Computed values

formula & symmetry & case & functional & remark & isotropic hyperfine parameter a for ¹⁸³W [MHz] \\
\hline
InGaZnO4 & #10 & v_Ga–W_In pair, Ga and Zn ordered in rows, charge +1, spin 1/2, on the In site with 6 O at a mean 2.19 Å, about C1 symmetry, nucleus: W with 7 O at 1.79 to 2.41 Å, part of the defect, 4.52 Å from the atom with the most spin & PBEsol on HSE06 geometries & transition-metal guests' couplings missed their lab check; not fully relaxed; the PAW potential made test molecules' isotropic parts too large; the isotropic part lacks core polarization & -0.12 \\
4H-SiC & P63mc & W on Si's site, 4H polytype, charge -1, spin 3/2, on the hexagonal site of Si, about C3v symmetry, nucleus: W with 4 C at 2.03 to 2.09 Å, part of the defect and with the most spin & HSE06 hybrid DFT & transition-metal guests' couplings missed their lab check; much of the isotropic part may be the PAW potential's error; the PAW potential made test molecules' isotropic parts too large; the orbital term is left out, and may be large; the isotropic part lacks core polarization; in a test radical the isotropic part was over 25% off the all-electron value & -61.1 \\